| Compound | System | Theory | Remark | Result |
|---|---|---|---|---|
| Pt at the Σ13 (510) symmetric tilt grain boundary about [001] in bcc Mo | one impurity atom per 0.76 nm² | r²SCAN | only its sign was checked against measurements | ΔW_sep per solute atom (Rice-Wang), solute at the most stable site of either fracture surface, negative for embrittlement -1.08 eV; W_sep(segregated) − W_sep(clean), solute at the lowest-energy site on either fracture surface -0.23 J/m^2 |
| tetragonal MoSi2(110)/bcc Ta(110) coincidence interface with Al substituting for Si | Γ = 1/1.06 atoms/nm², 3:7 interface supercell, twisted by 24.7°, Ta lattice strained 1.4% and -3.1% | PBEsol | the same calculation in r2SCAN missed its lab check; an idealized interface, with no sites tried inside the Ta; the conductor would break within itself first | Rice-Wang strengthening energy per solute atom (positive = strengthening, negative = embrittling), solute remaining on the MoSi2 surface -0.42 eV |
| Ru substituting for Si at the (101) twin boundary in MnP-type NiSi | one solute atom per 1.01 nm² | RPBE | not checked against measurements; may depend strongly on the coverage; the fracture surfaces are metastable | ΔW_sep per solute atom (Rice-Wang), solute at the most stable site of either fracture surface, negative for embrittlement -0.81 eV |
| Si dopant at the fcc-Cu Σ27[1-10](115) STGB | one impurity atom per 1.00 nm² | PBEsol | only its sign in r2SCAN was checked against measurements | ΔW_sep per solute atom (Rice-Wang), solute at the most stable site of either fracture surface, negative for embrittlement -0.22 eV |
| C interstitial at the Si-terminated NiSi2(111)–N-terminated TiN(111) coincidence interphase boundary | 0.88 nm² of interface per solute atom, surface cell ratio 7:12, relative rotation 10.9°, residual TiN strain -2.8% / -2.8% | RPBE | the same calculation in r2SCAN missed its lab check; an idealized interface, with no sites tried inside the TiN; the conductor would break within itself first; the fracture surfaces are metastable | Rice-Wang strengthening energy per solute atom (positive = strengthening, negative = embrittling), solute remaining on the TiN surface -0.91 eV |
| sigma-5 (210)[001] symmetric tilt grain boundary in fcc Rh with In impurity | one impurity atom per 0.81 nm² | r²SCAN | only its sign was checked against measurements; the host has moments that may be an artifact | ΔW_sep per solute atom (Rice-Wang), solute at the most stable site of either fracture surface, negative for embrittlement -0.95 eV; W_sep(segregated) − W_sep(clean), solute at the lowest-energy site on either fracture surface -0.19 J/m^2 |
| Mn substituting for Co at the coincidence interface of Si-terminated CoSi2(111) with Ta-terminated WC-type TaN(0001) | 0.86 nm² of interface per solute atom, surface cell ratio 7:12, relative rotation 10.9°, residual TaN strain -2.2% / -2.2% | PBEsol | the same calculation in r2SCAN missed its lab check; an idealized interface, with no sites tried inside the TaN; the conductor would break within itself first | Rice-Wang strengthening energy per solute atom (positive = strengthening, negative = embrittling), solute remaining on the CoSi2 surface 0.66 eV |
| Mg at the coincidence interface of Mo(110) with Ta-terminated WC-type TaN(0001) | one solute atom per 1.05 nm², matched at 15:14 surface cells, rotated by 0.4°, TaN strained by 1.4% and -0.7% | RPBE | the same calculation in r2SCAN missed its lab check; an idealized interface, with no sites tried inside the TaN | Rice-Wang change in work of separation per solute atom, solute on the Mo fracture surface (negative if embrittling) -1.17 eV |
| Ti at the coincidence interface of Ir(111) with cubic (3C) SiC(111) terminated by Si | 0.77 nm² of interface per solute atom, surface cell ratio 4:3, relative rotation 30°, residual SiC strain 1.9% / 1.9% | RPBE | the same calculation in r2SCAN missed its lab check; an idealized interface, with no sites tried inside the SiC; the conductor would break within itself first; includes a transfer of charge that parted faces wouldn't have | Rice-Wang strengthening energy per solute atom (positive = strengthening, negative = embrittling), solute remaining on the SiC surface 2.48 eV |
| substitutional W on a Ti site at the C54 TiSi2(001)/bcc Ta(110) coincidence interface | solute areal density 1/(1.18 nm²), lattice-matched with 6:15 surface cells at a relative rotation of 10.7°, Ta lattice strained 1.6% and 0.2%, lattice parameters ordered a < b < c | r²SCAN | this method missed its lab check; an idealized interface, with no sites tried inside the Ta; the conductor would break within itself first | Rice-Wang change in work of separation per solute atom, solute on the Ta fracture surface (negative if embrittling) 2.90 eV; solute-induced change in work of separation, with the solute on the Ta side after fracture 0.39 J/m^2 |
| interfacial W in the Cu(111)/N-TaN(0001) coincidence interface (N-terminated TaN, WC structure type) | 0.66 nm² of interface per solute atom, surface cell ratio 4:3, relative rotation 30°, residual TaN strain -0.6% / -0.6% | PBEsol | the same calculation in r2SCAN missed its lab check; an idealized interface, with no sites tried inside the TaN; the two sides sheared, so it depends on the coverage; the fracture surfaces are metastable | Rice-Wang strengthening energy per solute atom (positive = strengthening, negative = embrittling), solute remaining on the TaN surface -0.31 eV |
| Cr at the Mo(110)/β-Si3N4(0001) coincidence interface | 1.05 nm² of interface per solute atom, surface cell ratio 15:2, relative rotation 19.5°, residual Si3N4 strain 3.6% / 1.5% | RPBE | the same calculation in r2SCAN missed its lab check; an idealized interface, with no sites tried inside the Si3N4; the fracture surfaces are metastable | Rice-Wang change in work of separation per solute atom, solute on the Mo fracture surface (negative if embrittling) 0.35 eV |
| Al substituting for W at the tetragonal WSi2(110)/N-terminated TiN(111) coincidence interface | 0.71 nm² of interface per solute atom, surface cell ratio 4:9, relative rotation 0.2°, residual TiN strain 1.2% / 0.4% | RPBE | the same calculation in r2SCAN missed its lab check; an idealized interface, with no sites tried inside the TiN; the fracture surfaces are metastable | Rice-Wang strengthening energy per solute atom (positive = strengthening, negative = embrittling), solute remaining on the TiN surface -1.35 eV |
| Ti-on-Si substitutional defect at the Σ9 (221)/[1-10] symmetric tilt GB in CoSi2 (fluorite structure) | one impurity atom per 1.27 nm² | r²SCAN | not checked against measurements | ΔW_sep per solute atom (Rice-Wang), solute at the most stable site of either fracture surface, negative for embrittlement 0.94 eV; W_sep(segregated) − W_sep(clean), solute at the lowest-energy site on either fracture surface 0.12 J/m^2; surface segregation energy from a substitutional site in bulk CoSi2, solute at its most stable site on either fracture surface (negative if bound) -0.33 eV |
| tungsten at the coincidence interface joining Rh(111) to bcc Ta(110) | Γ = 1/0.75 atoms/nm², 6:5 interface supercell, twisted by 19.5°, Ta lattice strained -0.4% and -2.4% | RPBE | the same calculation in r2SCAN missed its lab check; an idealized interface, with no sites tried inside the Ta; the conductor would break within itself first | Rice-Wang change in work of separation per solute atom, solute on the Rh fracture surface (negative if embrittling) -0.48 eV |
| Ga at the coincidence interface of Mo(110) with N-terminated TiN(111) | one solute atom per 0.98 nm², matched at 14:13 surface cells, rotated by 0.8°, TiN strained by 0.2% and -2.7% | PBEsol | the same calculation in r2SCAN missed its lab check; an idealized interface, with no sites tried inside the TiN; the fracture surfaces are metastable | Rice-Wang strengthening energy per solute atom (positive = strengthening, negative = embrittling), solute remaining on the TiN surface -1.06 eV |